DFT results

TaIrCoAl (space group R3m), neutral H interstitial, 32-atom cell, from the pure elements
functional: SevenNet-l3i5 (machine-learned potential)
formation energy: -0.2 eV

BiIn2Sb3Te9 (space group P1), neutral Te vacancy (site 7 of 9), 30-atom cell, from the pure elements
functional: rVV10
formation energy: 1.2 eV

CaAg4Al8Si (space group P4mm), neutral silicon on the silver site (site 2 of 4), 28-atom cell, μ_i = μ_i(pure element)
functional: HSE
remark: doubtful: it includes the strain energy of another functional's geometry
formation energy: 0.1 eV

BaSr2S3 (space group P-3m1), neutral vacancy on the strontium sublattice, 24-atom cell, μ_i = μ_i(pure element)
functional: HSE
remark: doubtful: it includes the strain energy of another functional's geometry
formation energy: 8.6 eV

Ba9In4N (space group P-1), neutral vacancy on the indium sublattice, 28-atom cell, μ_i = μ_i(pure element)
functional: MACE-MPA-0 (machine-learned potential)
formation energy: 0.9 eV

Sn3Ge13 (space group Cm), neutral vacancy on the tin sublattice (site 2 of 3), supercell size: 32 atoms, chemical potential limit: Sn-rich
functional: PET-OMat-S (machine-learned potential)
formation energy: 1.6 eV

SrCa2LaRu (space group P4/mmm), neutral vacancy on the lanthanum sublattice, 30-atom cell, μ_i = μ_i(pure element)
functional: r²SCAN+SOC
remark: doubtful: it includes the strain energy of another functional's geometry
formation energy: 2.3 eV

InSb2Se, neutral vacancy on the indium sublattice in a sheet, 36-atom cell, μ_i = μ_i(pure element)
functional: HSE
remark: doubtful: it includes the strain energy of another functional's geometry
formation energy: 1.4 eV

Hf3Ti5Si8 (space group Pm), neutral vacancy on the titanium sublattice (site 4 of 5), 32-atom cell, μ_i = μ_i(pure element)
functional: r²SCAN
formation energy: 3.5 eV

BaScP2O8 (space group P-3m1), neutral Ba interstitial, 36-atom cell, from the pure elements
functional: SevenNet-l3i5 (machine-learned potential)
formation energy: -8.0 eV

Nb2AsP (space group Cm), neutral vacancy on the phosphorus sublattice (site 2 of 2), 24-atom cell, μ_i = μ_i(pure element)
functional: r²SCAN
formation energy: 4.7 eV

Al3N2As (space group P3m1), neutral vacancy on the arsenic sublattice (site 2 of 2), 48-atom cell, μ_i = μ_i(pure element)
functional: r²SCAN+SOC
remark: doubtful: it includes the strain energy of another functional's geometry
formation energy: -0.3 eV

MgRuNiGa (space group F-43m), neutral nickel on the ruthenium site, 32-atom cell, μ_i = μ_i(pure element)
functional: r²SCAN+rVV10
formation energy: -0.5 eV

Mg2RhGa (space group P63/mmc), neutral rhodium on the magnesium site, 32-atom cell, μ_i = μ_i(pure element)
functional: HSE
remark: doubtful: it includes the strain energy of another functional's geometry
formation energy: -0.9 eV

HfZr4C5 (space group I4/mmm), neutral C vacancy (next to 4 Hf and 2 Zr), 50-atom cell, from the pure elements
functional: GGA-PBEsol
formation energy: 1.2 eV

Ga4Al2N5P (space group Cm), neutral vacancy on the gallium sublattice (site 1 of 4), 36-atom cell, μ_i = μ_i(pure element)
functional: HSE
remark: doubtful: it includes the strain energy of another functional's geometry
formation energy: 6.3 eV